First-principles data

MgZnO2 (space group Cm), (010) surface, 6.5 Å film; GGA-PBEsol; E$_{vac}$ − E$_{VBM}$ 5.73 eV
ZnBi$_2$Se$_4$ (space group R$\bar{3}$m), two-dimensional structure, 1-layer slab; PBEsol+D3; E$_{vac}$ − E$_{VBM}$ 5.62 eV
CuPt-ordered GaAlAs2 (space group R3m), (11-20) surface, 6.0 Å film; HSE06@PBE; E$_{vac}$ − E$_{VBM}$ 5.54 eV
SnGeO$_4$, (001) slab, approximately 8 Å in thickness, {101}-oriented in the parent tetragonal frame, selenium in place of the outermost oxygen; LAK; E$_{vac}$ − E$_{VBM}$ 5.63 eV
Mg$_3$Zn$_2$CdO$_6$ (10$\bar{1}$0) surface (space group P31m), 5.0 Å thick layer; r²SCAN; E$_{vac}$ − E$_{VBM}$ 6.10 eV
Ta$_2$O$_5$ (010) surface (space group Cmmm), 13.1 Å thick layer; optB88-vdW; E$_{vac}$ − E$_{VBM}$ 5.88 eV
BiSbTe$_3$, two-dimensional structure; GGA-PBEsol; E$_{vac}$ − E$_{VBM}$ 5.15 eV
SnSi$_2$Ge$_3$ (100) surface (space group I$\bar{4}$m2), 8.1 Å thick hydrogen-passivated film; HSE06@PBE; E$_{vac}$ − E$_{VBM}$ 4.66 eV
YScInN$_3$, (010) slab, about 7 Å thick, orientation given in the ordered crystal's axes, with aluminum in place of the outermost yttrium; GGA-PBE; E$_{vac}$ − E$_{VBM}$ 4.67 eV
CdHgTe$_2$ (11$\bar{2}$0) surface (space group P3m1), 11.5 Å thick layer; LDA; E$_{vac}$ − E$_{VBM}$ 5.34 eV
GeSi$_3$C$_3$Sn (11$\bar{2}$0) surface (space group P3m1), 8.3 Å thick layer; revPBE; E$_{vac}$ − E$_{VBM}$ 4.23 eV
Li2CaSiO4 (space group I-42m), (100) surface, 12.6 Å film; HSE06@PBE; E$_{vac}$ − E$_{VBM}$ 8.21 eV